According to r²SCAN-D4/SMD//B3LYP-D4, Si–O bond scission in aqueous Si(OSiH₃)(OH)F-OSiH₃, a molecular model of SiO₂, by H2O with the aid of H₃PO₄ (3 further explicit waters, etchant at 1 mol/L, associative path) (remark: this method missed its lab check) has a Gibbs energy of the reactant complex relative to the separated reactants (25 °C) of 13.8 kJ/mol, a Gibbs energy of the first transition state relative to the separated reactants (Si-O forms, 25 °C) of 59.3 kJ/mol, a Gibbs energy of the first intermediate relative to the separated reactants (adduct, 25 °C) of 35.2 kJ/mol, a Gibbs energy of the second transition state relative to the separated reactants (H transfer, 25 °C) of 44.6 kJ/mol, a Gibbs energy of the second intermediate relative to the separated reactants (adduct, 25 °C) of 41.3 kJ/mol and a Gibbs energy of the third intermediate relative to the separated reactants (adduct, 25 °C) of 50.3 kJ/mol.
According to LC-ωPBE-D3(BJ)/SMD//B3LYP-D4, the aqueous-phase oxidation of the germanium–silicon bond in Ge(SiH₃)(OH)₂-SiH₃ (a model cluster for SiGe) using H₂O₂ as the oxidant along with HF (3 further explicit waters, etchant at 1 mol/L, its parts already together, multistep oxidation) (remark: this method missed its lab check) has a Gibbs energy of the reactant complex relative to the separated reactants (25 °C) of 16.3 kJ/mol, a Gibbs energy of the first transition state relative to the separated reactants (Ge-F forms and 2 H transfers, 25 °C) of 38.4 kJ/mol, a Gibbs energy of the first intermediate relative to the separated reactants (adduct, 25 °C) of 40.0 kJ/mol, a Gibbs energy of the second transition state relative to the separated reactants (Si-F forms and Ge-F breaks, 25 °C) of 57.5 kJ/mol, a Gibbs energy of the second intermediate relative to the separated reactants (with the bond whole, 25 °C) of 48.6 kJ/mol and a Gibbs energy of the third transition state relative to the separated reactants (Ge-Si breaks and H transfer, 25 °C) of 72.5 kJ/mol.
At the LC-ωPBE-D3(BJ)/SMD//B3LYP-D4 level, the aqueous oxidation of the Si-Si bond of Si(OH)3-SiH3 (a cluster model of silicon) by H2O2 (1 further explicit water, etchant at 1 mol/L, multistep oxidation) (remark: this method missed its lab check) shows a Gibbs energy of the reactant complex relative to the separated reactants (25 °C) of 27.2 kJ/mol, a Gibbs energy of the first transition state relative to the separated reactants (Si-O forms and 2 H transfers, 25 °C) of 113.6 kJ/mol, a Gibbs energy of the intermediate relative to the separated reactants (adduct, 25 °C) of 60.6 kJ/mol, a Gibbs energy of the second transition state relative to the separated reactants (Si-O forms, Si-Si breaks, O-O breaks and H transfer, 25 °C) of 117.3 kJ/mol and a Gibbs energy of the product complex relative to the separated reactants (25 °C) of -519.9 kJ/mol.
According to ωB97M-V/SMD//B3LYP-D4, the hydrolytic cleavage of the Si-Si bond of Si(SiH₃)₂(OH)-SiH₃ in liquid water (cluster model for Si) (2 further explicit waters, in pure water, direct path with no adduct) (remark: this method missed its lab check) has a Gibbs energy of the reactant complex relative to the separated reactants (25 °C) of 15.4 kJ/mol, a Gibbs energy of the transition state relative to the separated reactants (Si-O forms, Si-Si breaks and 4 H transfers, 25 °C) of 119.4 kJ/mol and a Gibbs energy of the product complex relative to the separated reactants (25 °C) of -73.6 kJ/mol.
According to ωB97M-V/SMD//B3LYP-D4, the aqueous oxidation of the Si-Si bond of Si(OH)-Si across the dimer of a nine-atom cage cut from Si(100) and capped with H (a cluster model of silicon) by HO2⁻ (3 further explicit waters, etchant at 1 mol/L, multistep oxidation) (remark: this method missed its lab check) has a Gibbs energy of the reactant complex relative to the separated reactants (25 °C) of -20.5 kJ/mol, a Gibbs energy of the first transition state relative to the separated reactants (Si-O forms, 25 °C) of 13.3 kJ/mol, a Gibbs energy of the intermediate relative to the separated reactants (adduct, 25 °C) of -8.1 kJ/mol, a Gibbs energy of the second transition state relative to the separated reactants (Si-O forms, Si-Si breaks, O-O breaks and H transfer, 25 °C) of 10.3 kJ/mol and a Gibbs energy of the product complex relative to the separated reactants (25 °C) of -514.0 kJ/mol.
According to ωB97M-V/C-PCM//B3LYP-D4, the aqueous cleavage of the Si-N bond of Si(NH2)2(OH)-NHSiH3 (a cluster model of silicon nitride) by NH2OH (by its O) (3 further explicit waters, etchant at 1 mol/L, associative path) (remark: this method missed its lab check) has a Gibbs energy of the reactant complex relative to the separated reactants (25 °C) of 27.0 kJ/mol, a Gibbs energy of the first transition state relative to the separated reactants (Si-O forms, 25 °C) of 80.1 kJ/mol, a Gibbs energy of the first intermediate relative to the separated reactants (adduct, 25 °C) of 37.6 kJ/mol, a Gibbs energy of the second intermediate relative to the separated reactants (adduct, 25 °C) of 8.2 kJ/mol, a Gibbs energy of the third transition state relative to the separated reactants (2 H transfers, 25 °C) of 72.2 kJ/mol and a Gibbs energy of the third intermediate relative to the separated reactants (adduct, 25 °C) of 45.2 kJ/mol.
According to r²SCAN-D4/SMD//B3LYP-D4, the aqueous cleavage of the Si-O bond of Si(NH2)(OH)2-OSiH3 (a cluster model of silicon oxynitride) by OH⁻ (3 further explicit waters, etchant at 1 mol/L, associative path) (remark: this method missed its lab check) has a Gibbs energy of the reactant complex relative to the separated reactants (25 °C) of -12.9 kJ/mol, a Gibbs energy of the first transition state relative to the separated reactants (Si-O forms and H transfer, 25 °C) of 34.6 kJ/mol, a Gibbs energy of the intermediate relative to the separated reactants (adduct, 25 °C) of 7.2 kJ/mol, a Gibbs energy of the second transition state relative to the separated reactants (Si-O breaks, 25 °C) of 21.8 kJ/mol and a Gibbs energy of the product complex relative to the separated reactants (25 °C) of -23.1 kJ/mol.
At the LC-ωPBE-D3(BJ)/SMD//B3LYP-D4 level, the aqueous cleavage of the Ti-N bond of Ti(NH2)3-NHTi(NH2)3 (a cluster model of a nitrogen-rich nitride of Ti) by HO2⁻ (keeping its O-O bond) (3 further explicit waters, etchant at 1 mol/L, direct path with no adduct) (remark: this method missed its lab check; includes the metal's uptake of water; the metal may hold too few waters; forms with a further bridge, which can be much lower, were left out) shows a Gibbs energy of the reactant complex relative to the separated reactants (25 °C) of -305.7 kJ/mol, a Gibbs energy of the transition state relative to the separated reactants (Ti-O forms and Ti-N breaks, 25 °C) of -264.9 kJ/mol and a Gibbs energy of the product complex relative to the separated reactants (25 °C) of -341.4 kJ/mol.